Simulation summary

We ran PBEsol ΔSCF on r2SCAN+rVV10 geometries on an O atom (bonded to H and Si, and to Rh of the surface) of intact adsorbed SiMe3(OH) on clean Rh(111) (1.01 nm⁻² coverage) (remark: not checked against measurements) and found that its core-level O 1s binding-energy shift (relative to O bonded to H and Si in gaseous SiMe3(OH), after adding the adsorbate-free surface's work function) is -0.63 eV.